DFT results

| Compound | Space group | Case | Method | Remark | Result |
|---|---|---|---|---|---|
| hydrogenated amorphous silicon (a-Si:H) containing 10% hydrogen (H₁₂Si₁₀₈ supercell) | - | reaction Si-H + HF → Si-F + H2 of one molecule with one Si-H bond, at one 1.49 Å bond picked for a low transition state, with the attacked Si bonded to H at 1.49, H at 1.49, Si at 2.30 and Si at 2.30 Å, and the leaving H to Si at 1.49 Å, the 2nd of 2 such | rev-vdW-DF2 on r2SCAN+rVV10 geometries | the same calculation in r2SCAN+rVV10 missed its lab check on reaction energies; a learned potential made the glass; some cells of the glass have a lower form | reaction energy ΔE (from the isolated molecule and bare glass, byproduct released as gas, negative if favorable) -0.94 eV |
| reaction Mo((CH3)3CN)(N(CH3)2)* → Mo(N(CH3)2)* + (CH3)3CN* on Mo/N-terminated β-Mo2N(001) | - | - | harmonic transition-state theory on optB88-vdW//rev-vdW-DF2 | the same calculation in rev-vdW-DF2 missed its lab check on barriers; the program warned about an electronic state; a much lower path may exist; an earlier saddle may be higher | lg(k_fwd/s⁻¹) at 200 °C -3.4; lg(k_fwd/s⁻¹) at 300 °C -0.5; lg(k_fwd/s⁻¹) at 400 °C 1.5 |
| CsCl-type RhIn | Pm3̄m, no. 221 | r2SCAN-relaxed structure | r2SCAN + Boltzmann transport with a constant mean free path | this method missed its lab check; the lattice has imaginary phonons at 295 K in one or more functionals; the mean Hall coefficient's sign depends on the scattering that is assumed | ordinary low-field Hall coefficient R_H at 295 K (negative for electrons) -1.85 ×10⁻¹⁰ m³/C |
| Ga-site Cu with added H close to the a-Al₂O₃/a-InGaZnO₄ interface | - | distance from interface 1 into the amorphous InGaZnO₄: 1.9 Å | TASK | one site in one model; a metastable level in HSE06; the glass itself may hold the carrier; includes a wider rearrangement of the stack; its depth differs with its charge; the same calculation in HSE06 missed its lab check | E_t − E_v (+3/+2), a-InGaZnO₄ 0.45 eV |
| InF₃ + CH₃OH → In(CH₃O)F₂ + HF (gas-phase protonolysis) | - | - | collision-limit rate theory on PBE0-D3(BJ)//ωB97X-D3(BJ) | the same calculation in ωB97M-V missed its lab check on rates; no saddle was found, and the real rate may be far lower | log10 of an upper limit on the rate constant (cm³ molecule⁻¹ s⁻¹) at 100 °C in the high-pressure limit -12.5; log10 of an upper limit on the rate constant (cm³ molecule⁻¹ s⁻¹) at 200 °C in the high-pressure limit -11.8; log10 of an upper limit on the rate constant (cm³ molecule⁻¹ s⁻¹) at 300 °C in the high-pressure limit -11.4; log10 of an upper limit on the rate constant (cm³ molecule⁻¹ s⁻¹) at 400 °C in the high-pressure limit -11.1 |
| Mg-doped wurtzite ZnO with Mg on 4.17% of cation sites | - | stress-free, Zn₄₆Mg₂O₄₈ SQS supercell, one configuration, monodomain | HSE | not checked against measurements | e33 1.18 C/m2; e31 -0.57 C/m2; e15 -0.44 C/m2; piezoelectric modulus e31,f of a laterally clamped film -1.14 C/m2 |
| e + S(OH)₂ → OH + S(OH)+ + 2e (dissociative ionization, gas phase) | - | - | PBE0-D3(BJ)//ωB97X-D3(BJ) | not checked against measurements | minimum energy thermochemically required for the reaction at 0 K 12.44 eV |
| Ru(0001) slab with an ordered (2×2) overlayer of O adatoms in threefold hcp positions (¼ monolayer) | - | C atom (in C10H9Ru; bonded to H, 2 C and Ru, and to Ru of the surface) of the adsorbed product of the step RuCp2 → C10H9Ru* + H* (RuCp2 dissociates at a C-H bond of a ring), adsorption density 0.99 nm⁻² | RPBE ΔSCF on r2SCAN+rVV10 geometries | its lab check passed, but had no case like this; the product may have lower forms | C 1s XPS peak position on a Fermi-referenced binding-energy scale calibrated with one measured line 284.38 eV |